ordered CuIn0.5Al0.5SSe [C2, #5]
functional: GGA-PBEsol
ΔEf: -0.58 eV per atom

CrAg5 [Cmmm, #65]
functional: PBEsol+SOC
density of states within about 0.2 eV of the Fermi energy: 0.358 states/eV per atom
largest single-site spin moment (m_max): 3.720 Bohr magnetons
maximum absolute site-resolved orbital moment m_orb: 0.028 Bohr magnetons